Calculated properties

compound & system & functional & remark & result \\
\hline
amorphous InGaZnO4 (cooled at 270 K/ps) & O atom (neighbours Ga at 1.82 Å (which has 3 O), Ga at 1.95 Å (5 O), In at 2.12 Å (5 O); 2.63 Å from the defect) at an O vacancy holding two H (charge 0; as two H on metals; the missing O was bonded to 2 Ga and 1 Zn; nearest metals Zn at 1.8 Å, Ga at 2.0 Å, Ga at 2.2 Å, In at 3.6 Å and Zn at 3.7 Å) & LAK ΔSCF on r2SCAN geometries & not checked against measurements; a learned potential made the glass; includes a lasting rearrangement of the glass & O 1s core-level binding energy shift relative to the O average in the defect-free film 0.06 eV \\
α-quartz SiO2 & carbon interstitial, net spin moment: 1 μB for charge -1, 0 μB for charge -2 & HSE06 hybrid DFT & such energies were too low in their lab check & vertical electron photoionization energy of the defect in charge state -2 2.30 eV; vertical emission energy for recombination of a valence band hole with the defect in charge state -2 5.52 eV \\